CO on AlN(0001) terminated by a 3:1 mix of OH and H₂O on the top Al atoms, adsorbed without dissociation, 1.00/nm² by ωB97M-V//r2SCAN+rVV10 (remark: not checked against measurements; the slab has an unscreened polarization field; the surface is metastable, as it has a lower form) → adsorption energy (negative if bound) -0.15 eV
inward migration of fluorine at the stepped (211) surface of iridium, adsorbed fluorine at 9.6 atoms per nm² (7 per cell), only the most loosely bound atom below the surface, moving from its most favorable site at most 2.15 Å deep to the most favorable one between 2.15 and 4.3 Å deep by r2SCAN+rVV10 + harmonic transition-state theory on rescaled rev-vdW-DF2 geometries and vibrations (remark: not checked against measurements; metastable, as a structure with a displaced host atom lies over 1 eV lower; a lower minimum on the outer side makes the barrier from there higher; the saddle leads to a state with a displaced host atom) → log10 of the rate constant in s⁻¹ (200 °C) 2.0, log10 of the rate constant in s⁻¹ (300 °C) 4.0, log10 of the rate constant in s⁻¹ (400 °C) 5.3